Calculated properties

When rhombohedral ZnBiF6 [#148] is calculated with r²SCAN, the real dielectric function ε1(633 nm) is 4.6 and the dielectric loss factor ε″ at 633 nm wavelength is 1.4. We ran r²SCAN on orthorhombic WFr3H7 [#42] and found that its energy separation to the next valence band of the same spin is 0.00 eV. When La2Au3Ge5 [Ibam] is calculated with r²SCAN, the Drude plasma frequency is 4.24 eV, the rms Fermi velocity ⟨v_F²⟩^(1/2) is 7.16 ×10⁵ m/s, the bulk resistivity × electron mean free path is 20.9 ×10⁻¹⁶ Ω m², the minimum plasma frequency is 2.80 eV, the ħω_p (max) is 5.14 eV and the ρ0λ along the best axis is 14.0 ×10⁻¹⁶ Ω m². When BaPdPtGa3 [Cmcm] is calculated with r²SCAN, the λ_dip (reflectance) is 630 nm and the reflectivity at the bottom of the spectral dip is 51 %. We ran r2SCAN with spin–orbit coupling on Cs5AtBr4 [Immm] and found that its valence-band spin splitting is 0.00 meV, its k-linear spin-splitting coefficient of the valence band is 0.00 eV Å, its spin splitting of the conduction band is 0.00 meV and its spin-splitting parameter α of the conduction band is 0.00 eV Å. When tetragonal Pt3CoY2Ge4 [#115] is calculated with r²SCAN, the mean net atomic charge of Y from Bader analysis is 1.82 e, the mean net atomic charge of Co from Bader analysis is -0.07 e, the mean net atomic charge of Pt from Bader analysis is -1.39 e and the mean net atomic charge of Ge from Bader analysis is 0.15 e. We ran r²SCAN on ScZr2Au [P4mm] and found that its on-site magnetic moment m_Sc is 0.24 μB. We ran r²SCAN on orthorhombic Zr3PN [#63] and found that its mean atoms-in-molecules (AIM) basin volume for Zr is 15.1 Å3, its mean atoms-in-molecules (AIM) basin volume for P is 22.4 Å3 and its mean atoms-in-molecules (AIM) basin volume for N is 12.5 Å3. When orthorhombic CdLiNaF4 [#74] is calculated with r²SCAN, the electron DOS mass mde is 0.63 m_0, the effective density of states for electrons at room temperature is 1.3e+19 per cm³, the ΔE to next CB is 3.47 eV, the mh* is 4.3 m_0, the hole density-of-states effective mass is 4.2 m_0 and the NV (300 K) is 2.2e+20 per cm³. When tetragonal TaZrO4 [#109] is calculated with r2SCAN shifted to the HSE06 gap, the calculated absorption edge offset above Eg is 0.01 eV, the direct optical absorption onset E_onset at 10 μm⁻¹ is 0.97 eV, the α_dir(589 nm) is 39 per μm and the ideal solar cell efficiency for a 0.5 μm thick absorber with direct absorption only is 26.1 %. We ran HSE06 on orthorhombic Al2Ba3Ge3 [#63] and found that its calculated Eg is 0.00 eV. We ran r²SCAN on tetragonal InRhHfMg [#99] and found that its reflectance at a wavelength of 450 nm is 51 %, its reflectance at a wavelength of 550 nm is 53 %, its reflectance at a wavelength of 633 nm is 59 % and its reflectance at a wavelength of 650 nm is 59 %.